## an adlayer of EtCp on Al/Ni-terminated NiAl(110), 1.64 nm² cell
rev-vdW-DF2 results
remark: not checked against measurements; lies above a mixture of thinner and denser layers in rev-vdW-DF2
average formation energy per adsorbate at a coverage of 3.0 nm⁻², relative to gas-phase CH4 and H2: 6.73 eV

## layer of F adatoms on the (111) surface of Mo, slab area 1.2 × 10⁻¹⁴ cm² per cell
rev-vdW-DF2 results
average formation energy per adsorbate at a coverage of 0.8 nm⁻², relative to gas-phase F2: -4.19 eV
average formation energy per adsorbate at a coverage of 2.5 nm⁻², relative to gas-phase F2: -4.23 eV
average formation energy per adsorbate at a coverage of 5.8 nm⁻², relative to gas-phase F2: -4.27 eV
average formation energy per adsorbate at a coverage of 8.3 nm⁻², relative to gas-phase F2: -4.18 eV
average formation energy per adsorbate at a coverage of 11.6 nm⁻², relative to gas-phase F2: -3.91 eV
average formation energy per adsorbate at a coverage of 14.1 nm⁻², relative to gas-phase F2: -3.73 eV